Computed values

We ran PET-OMat-S (machine-learned potential) on TaTi₃ [Fm-3m, cubic] (remark: doubtful: the cell and its end members may not have kept one structure) and found that its alloy formation energy referenced to the Im-3m phases of tantalum and titanium is 14.52 meV/atom.
We ran MACE-MPA-0 (machine-learned potential) on Ta3Ti [Fm-3m] and found that its alloy formation energy referenced to the Im-3m phases of tantalum and titanium is 23.00 meV/atom.